{"formula": "CaAuGa3", "sg": "I4mm", "xc": "r2SCAN meta-GGA", "bulk modulus [GPa]": 74}
{"formula": "Li4Sr3Si2N6", "sg": "C2/m", "xc": "r2SCAN meta-GGA", "bulk modulus [GPa]": 99}
{"formula": "LaMgInBi3", "sg": "P21/m", "xc": "r2SCAN+rVV10", "bulk modulus [GPa]": 39}
{"formula": "Ba2Pd6SnB", "sg": "R-3m", "xc": "r2SCAN meta-GGA", "bulk modulus [GPa]": 89}
{"formula": "Sc3CrO6", "sg": "R-3", "xc": "r2SCAN+U", "bulk modulus [GPa]": 191}
{"formula": "Zr4Al", "sg": "I4/m", "xc": "r2SCAN meta-GGA", "bulk modulus [GPa]": 96}
{"formula": "LaRh2Sn", "sg": "P63/mmc", "xc": "r2SCAN meta-GGA", "bulk modulus [GPa]": 91}
{"formula": "TaMn3", "sg": "P3m1", "xc": "r2SCAN meta-GGA", "bulk modulus [GPa]": 107}
{"formula": "ZrRh4Al5", "sg": "P4/mmm", "xc": "r2SCAN meta-GGA", "bulk modulus [GPa]": 180}
{"formula": "Ba3RuO7", "sg": "P4/mbm", "xc": "r2SCAN meta-GGA", "bulk modulus [GPa]": 84}
{"formula": "Hg-1201 (Ba2CuHgO4)", "sg": "P4/mmm", "xc": "r2SCAN meta-GGA", "bulk modulus [GPa]": 72, "experiment": "Ba2CuHgO4 (Hg-1201, P4/mmm): bulk modulus = 69.4 GPa (optimally doped)"}
{"formula": "TaCoRhZn", "sg": "F-43m", "xc": "r2SCAN meta-GGA", "bulk modulus [GPa]": 214}
{"formula": "Ti3Ir2Au3", "sg": "P-62m", "xc": "r2SCAN meta-GGA", "bulk modulus [GPa]": 186}
{"formula": "Sc6Pt5Ge", "sg": "P2/m", "xc": "r2SCAN meta-GGA", "bulk modulus [GPa]": 135}
{"formula": "Sr2Ti2O5", "sg": "Pbam", "xc": "r2SCAN+U", "bulk modulus [GPa]": 120}
{"formula": "YTiIr2Ga", "sg": "I-4m2", "xc": "r2SCAN meta-GGA", "bulk modulus [GPa]": 156}